transition-state theory on rev-vdW-DF2//r²SCAN+rVV10 (no better than guessing on published processes) run on clean TiC(100) versus amorphous SiO2 with a surface OH density of 4.1 per nm², initial uptake of tetrakis(ethylmethylamido)hafnium with no inhibitor, at 10 Pa precursor (remark: this method missed its lab check on sticking probabilities; first steps on ideal surfaces, not a film's selectivity; one patch of a glass that a learned potential made; the limits are for a further step that takes 1 s or no time; the slab has a lower form; this approach missed its lab check on selectivity; uptake on SiO2 may be too high; uptake on TiC(100) may be too high) finished: lower end of the estimated range of log10 of the TiC(100) versus SiO2 uptake-rate ratio at 150 °C = -1.1, lower end of the estimated range of log10 of the TiC(100) versus SiO2 uptake-rate ratio at 250 °C = -5.1, lower end of the estimated range of log10 of the TiC(100) versus SiO2 uptake-rate ratio at 350 °C = -7.7, upper-bound log10 uptake-rate ratio TiC(100)/SiO2 at 150 °C = 0.0, upper-bound log10 uptake-rate ratio TiC(100)/SiO2 at 250 °C = -0.3, upper-bound log10 uptake-rate ratio TiC(100)/SiO2 at 350 °C = -1.6